DFT results

Ba2Pd6SnB [R-3m]; r²SCAN; real part of the dielectric constant at a wavelength of 633 nm 1.8; ε_2 at 633 nm 20
Ti3Nb [Pmmn]; r²SCAN; average Ti Bader charge 0.53 e; average Nb Bader charge -1.59 e
V4Mn2Fe3 [P-3m1]; r²SCAN; cell volume per atom 13 A^3/atom
Cu2FeIrO4 [P-3m1]; r2SCAN+U; m_e* 19.00 m_0
BaSr2Zn2Ge2 [R-3m]; r2SCAN+rVV10; theoretical energy gap 0.0 eV
Cs2NpO4 [I4/mmm]; r2SCAN+U; net spin moment 0.0 Bohr magnetons per atom
FrK2Sb [Fm-3m]; r2SCAN+rVV10 shifted to the HSE06 gap; long-wavelength index of refraction 2.65; optical permittivity ε_opt 7.02; n at 589 nm 3.36; E_onset (direct absorption, α = 1/μm) 1.45 eV; theoretical energy difference ΔE (absorption onset minus band gap) 0.04 eV; E_onset (direct absorption, α = 10/μm) 1.94 eV
NaCuPuTe3 [Cmcm]; r2SCAN+rVV10; theoretical energy gap 0.2 eV
V3Ir2Pt [P4/mmm]; r²SCAN; plasma energy 5.14 eV; RMS Fermi velocity 4.00 ×10⁵ m/s; λ × ρ_0 8.30 ×10⁻¹⁶ Ω m²; plasma frequency along the direction where it is lowest 4.35 eV; plasma frequency along the direction where it is highest 5.49 eV; ρλ product along the best axis 6.93 ×10⁻¹⁶ Ω m²
Ti6BeSb2 [P-62m]; r²SCAN; ΔH_f -0.5 eV per atom
Ba2TeBr2 [P-3m1]; HSE06; theoretical smallest direct gap 3.87 eV; bandgap calculated with spin–orbit coupling (SOC) 3.43 eV; theoretical direct gap E_g,dir with spin-orbit coupling included 3.69 eV
Sr3In3Sn8 [Immm]; r²SCAN; cell volume per atom 30 A^3/atom
Cu5Zn [Cmmm]; r²SCAN; Cu 3d orbital occupancy per atom 9.8; Cu 3d-band center vs. E_F (occupied states) -3.15 eV; Zn 3d orbital occupancy per atom 10; Zn 3d-band center vs. E_F (occupied states) -7.75 eV
Tl3Sr2NpSe6 [C2/m]; r2SCAN+rVV10; magnetization 0.063 T
RhAu8 [I4/mmm]; r²SCAN; average QTAIM atomic volume of Rh 15.4 Å³; average QTAIM atomic volume of Au 17.3 Å³
Sr2CaAg3Bi4 [P-4m2]; r2SCAN+rVV10; plasma energy 3.90 eV; RMS Fermi velocity 11.6 ×10⁵ m/s; λ × ρ_0 40.3 ×10⁻¹⁶ Ω m²; plasma frequency along the direction where it is lowest 0.96 eV; plasma frequency along the direction where it is highest 4.73 eV; ρλ product along the best axis 27.9 ×10⁻¹⁶ Ω m²
RbPa2Br8 [P-1]; r2SCAN+rVV10; m_h* (3° from a) 2.1 m_0; hole effective mass at 14° from the b axis 16 m_0
Cs6NbF12 [R-3]; HSE06; theoretical band gap in one spin channel 5.14 eV
CrZrSbO6 [P42nm]; r2SCAN+U; m_e* (∥ ab) 1.8 m_0; m_e* along c 4.5 m_0
Rb2U2S5 [Cmce]; r2SCAN+rVV10; centre of gravity of the occupied S 3p states with respect to the top of the valence band -2.63 eV
CH6CaCl3N3 [Pnma]; r2SCAN+rVV10; energy above the convex hull 27 meV atom⁻¹; cohesive energy 3.98 eV per atom; crystallographic density D_x 1.54 g/cm³
La10Se19 [P42/n]; r2SCAN+rVV10 shifted to the HSE06 gap; theoretical energy difference ΔE (absorption onset minus band gap) 0.79 eV; E_onset (direct absorption, α = 10/μm) 1.92 eV; ideal solar cell efficiency for a 0.5 μm thick absorber with direct absorption only 14.8 %
SrMgIn2 [Pnma]; r²SCAN; cell volume per atom 28 A^3/atom
AgZn8Ga5 [I-4]; r²SCAN; real part of the dielectric constant at a wavelength of 633 nm -30; ε_2 at 633 nm 36
Sr7Al4Si9 [Fmm2]; r²SCAN; C44 37.3 GPa; C55 29.5 GPa; C66 33.6 GPa
K5NaCe2(SO4)6 [C2/m]; r2SCAN+U; energy above the convex hull 0.0 meV atom⁻¹; crystallographic density D_x 3.28 g/cm³
Pd5In2Bi [I4/mmm]; r²SCAN; imaginary part of the dielectric constant due to interband transitions at 0.5 eV 75; imaginary part of the dielectric constant due to interband transitions at 0.75 eV 45; imaginary part of the dielectric constant due to interband transitions at 1 eV 34; imaginary part of the dielectric constant due to interband transitions at 1.25 eV 28; imaginary part of the dielectric constant due to interband transitions at 1.5 eV 21; imaginary part of the dielectric constant due to interband transitions at 2 eV 13
Cu2Ti3Sb(PO4)6 [R3]; r2SCAN+U; total spin moment M_spin with spin–orbit coupling (SOC) 1.00 μB per formula unit
Cs2RbAgCl5 [Cmc21]; r2SCAN+rVV10; plasma energy 1.54 eV; RMS Fermi velocity 2.55 ×10⁵ m/s; λ × ρ_0 71.8 ×10⁻¹⁶ Ω m²; plasma frequency along the direction where it is lowest 0.13 eV; plasma frequency along the direction where it is highest 2.43 eV; ρλ product along the best axis 40.1 ×10⁻¹⁶ Ω m²
K2NaErCl6 [P21/c]; r2SCAN+rVV10; b-axis electron effective mass 6.0 m_0; effective electron mass at 16° to the c direction 11 m_0; conduction-band effective mass 16° off the bc-plane normal 20 m_0
Zn2InF8 [P-1]; r2SCAN+rVV10; C11 138 GPa; C12 21.4 GPa; C13 35.7 GPa; C22 39.8 GPa; C23 29.7 GPa; C33 97.2 GPa
Au2AgAl [P4/mmm]; r²SCAN (remark: metallic, and in good metals electrons carry most of the heat); Pugh's ratio B/G 4.35; speed of sound (longitudinal) 3.60 km/s; S-wave velocity V_S 1.51 km/s; average elastic wave velocity v_m 1.71 km/s; Θ_D 199 K; theoretical minimum κ_L 0.57 W/m-K